{"compound": "Ca5Pd4Au", "space_group": "P4/mmm", "method": "r²SCAN", "electronic DOS in a window of about ±0.4 eV centered on the Fermi energy [states/eV per atom]": 0.343}
{"compound": "Sn3SiS4Te4", "space_group": "P1", "method": "rev-vdW-DF2", "onset energy of strong light absorption (abs. coeff. 10/μm) [eV]": 1.267, "optical reflectivity at a wavelength of 589 nm [%]": 35.68, "refractive index at 589 nm": 3.344, "optical extinction coefficient at a wavelength of 589 nm": 1.387, "refractive index at 193 nm": 1.674, "optical extinction coefficient at a wavelength of 193 nm": 1.826}
{"compound": "hexagonal diamond Si", "system": "substitutional Nb (Nb_Si), 1/36 substitution", "method": "LDA", "total magnetization of the cell [Bohr magnetons]": 1, "largest single-site spin moment (m_max) [Bohr magnetons]": 0.510}
{"compound": "Ca2Ir4InGe3", "space_group": "C222", "system": "As substituting for Ge (As_Ge) (5-fold site), 1/9 substitution", "method": "HISS", "electronic DOS in a window of about ±0.4 eV centered on the Fermi energy [states/eV per atom]": 0.248}